{"compound": "tetragonal divanadium hydride", "space_group": "P42/mnm", "method": "Meep, on r2SCAN", "polarization extinction ratio (PER) of the wire grid at 365 nm [dB]": 39.3, "pass-axis transmittance of the wire grid at 365 nm [%]": 67}
{"compound": "orthorhombic PbTlLiO4", "space_group": "Imma", "method": "HSE06", "computed band gap [eV]": 1.97}
{"compound": "monoclinic Ga2TlRbTe3", "space_group": "P2/m", "method": "r2SCAN+rVV10", "D_calc [g/cm3]": 5.59, "E_compound − E_competing phases [meV/atom]": 20, "atomization energy per atom [eV per atom]": 2.99}
{"compound": "trigonal ordered Ga0.2Al0.8N", "space_group": "P3m1", "method": "r2SCAN", "K0 [GPa]": 208}
{"compound": "cubic nickel(II) oxide", "space_group": "Fm-3m", "system": "temperature: 300, grain: 20", "method": "Boltzmann equation in r2SCAN+U", "remark": "without scattering by spins", "κl,avg (300 K, phonon BTE, r2SCAN+U) [W/(m·K)]": 42.03, "lowest directional κL at room temperature (r2SCAN+U, phonon BTE) [W/(m·K)]": 42.03, "ratio of κph along the most conductive direction to that along the least conductive (300 K, Boltzmann equation, r²SCAN+U)": 1.00, "κl,avg at room temperature and grain size d = 20 nm from r²SCAN+U [W/(m·K)]": 11.1, "measured": "thermal conductivity 45 W/(m K) (298 K)"}
{"compound": "beta-iron tetraphosphide", "method": "r2SCAN", "D_calc [g/cm3]": 4.12, "atomization energy per atom [eV per atom]": 3.99, "measured": "FeP4 (monoclinic, P21/c): density 4.13 g/cm³ (298 K, X-ray density)"}
{"compound": "monoclinic CaSrNaGeN3(312) surface", "space_group": "C2/c", "method": "r2SCAN", "surface energy σ [J m⁻²]": 0.87}
{"compound": "rhombohedral Re2W2N", "space_group": "R-3m", "method": "a learned potential, on a structure that the potential relaxed and DFT didn't", "volume of the MLFF-optimized structure without DFT optimization [Å³/atom]": 13.07, "energy of formation ΔEf from a machine-learned interatomic potential at the geometry optimized with that potential rather than DFT [eV per atom]": -0.064, "MLP-predicted formation energy with respect to competing phases for a structure relaxed by the MLP only, without DFT [meV/atom]": 71}
{"compound": "trigonal AlScCO", "space_group": "P3m1", "method": "TASK", "computed difference between the minimum direct gap and the fundamental gap with the TASK functional [eV]": 1.42}
{"compound": "Cu5MgO8", "space_group": "I-4m2", "method": "r2SCAN+U", "shear modulus [GPa]": 65, "Young modulus [GPa]": 174}
{"compound": "hexagonal hafnium dichloride", "space_group": "P63/mmc", "method": "HSE06+D3", "volume [Å³/atom]": 19.9}
{"compound": "trigonal InGeS", "space_group": "P-3m1", "method": "r2SCAN+rVV10", "K0 [GPa]": 39}
{"compound": "orthorhombic NiRb2As2", "space_group": "Cmcm", "method": "r2SCAN+rVV10", "D_calc [g/cm3]": 4.47, "E_compound − E_competing phases [meV/atom]": -27, "atomization energy per atom [eV per atom]": 3.05}
{"compound": "tetragonal Ni4O5(130) surface", "space_group": "I4/m", "method": "r2SCAN", "surface energy σ [J m⁻²]": 1.02}
{"compound": "triclinic AlHg4Tl2Cl9", "space_group": "P1", "method": "HSEsol, of the electrons alone, at long wavelengths", "birefringence Δn": 0.264, "RI": 1.868}
{"compound": "monoclinic ruthenium tetraphosphide", "space_group": "P21/c", "method": "r2SCAN", "E_f [eV per atom]": -0.52}
{"compound": "orthorhombic Al7Ni6Tb2LiSi2", "space_group": "Cmmm", "method": "r2SCAN", "shear modulus [GPa]": 80, "Young modulus [GPa]": 198}
{"compound": "hexagonal ReMgC2", "space_group": "P63/mmc", "method": "r2SCAN", "shear modulus [GPa]": 85, "Young modulus [GPa]": 227}
{"compound": "V2O2ClF", "space_group": "I4/m", "method": "r2SCAN+U", "volume [Å³/atom]": 14.2}
{"compound": "InNbO3", "space_group": "Pm-3m", "method": "r2SCAN", "total magnetic moment per atom [μB per atom]": 0.00}
{"compound": "orthorhombic Ta2BC", "space_group": "Cmcm", "method": "r2SCAN", "volume [Å³/atom]": 11.3}
{"compound": "hexagonal Al2CaN2", "space_group": "P63/mmc", "method": "r2SCAN", "K0 [GPa]": 140}
{"compound": "hexagonal ScSiB", "space_group": "P-6m2", "system": "spin-orbit: if heavy", "method": "r2SCAN", "lowest principal value of ρe-ph at room temperature from r2SCAN with any correction for spin-orbit interaction [μΩ cm]": 18.60, "maximum-to-minimum directional resistivity ratio from r2SCAN with any spin-orbit coupling correction": 1.30, "electron-phonon resistivity at 77 K in the Ziman approximation [μΩ cm]": 1.30, "phonon-limited TCR at room temperature (r2SCAN, including any SOC correction) [% per K]": 0.447, "electron transport relaxation time τtr at room temperature (Drude model, r2SCAN, incl. any SOC correction) [fs]": 27.7, "unscreened free-carrier plasma energy (r2SCAN meta-GGA, any SOC correction included) [eV]": 2.96}
{"compound": "RbTl2LaSeS2", "space_group": "P21/m", "method": "r2SCAN+rVV10", "dn_avg/dP [10⁻³ per GPa]": 82.31, "maximum acousto-optic figure of merit M2 for longitudinal waves [10⁻¹⁵ s³/kg]": 650.50, "max. Brillouin FOM (n⁷p²/ρv) [10⁻⁹ m² s/kg]": 2883.3}
{"compound": "tetragonal InZnN2(105) surface", "space_group": "I-42d", "method": "r2SCAN+rVV10", "surface energy σ [J m⁻²]": 0.07}
{"compound": "tetragonal RhLu6N4", "space_group": "I4/mmm", "method": "r2SCAN", "K0 [GPa]": 149}
{"compound": "rocksalt barium telluride", "space_group": "Fm-3m", "method": "r2SCAN", "total magnetic moment per atom [μB per atom]": 0.00}
{"compound": "tetragonal ordered Hf0.75Ti0.25SiO4", "space_group": "P-4m2", "method": "HSE06", "volume [Å³/atom]": 10.5}
{"compound": "zincblende gallium(III) arsenide", "space_group": "F-43m", "method": "DD-r2SCANH with spin-orbit coupling", "computed band gap [eV]": 1.26, "measured": "band gap 1.42 eV (300 K, bulk)"}
{"compound": "tetragonal WTa3Se2", "space_group": "P4mm", "method": "r2SCAN", "volume [Å³/atom]": 19.2}
{"compound": "rhombohedral lutetium borate", "space_group": "R-3c", "method": "PBE0", "computed direct band gap [eV]": 6.22, "D_calc [g/cm3]": 6.04, "E_compound − E_competing phases [meV/atom]": 96, "measured": "LuBO3 (phase not stated): density 6.9 g/cm³"}
{"compound": "monoclinic Mn5Co3O9", "space_group": "P21", "method": "r2SCAN+U", "E_f [eV per atom]": -1.64}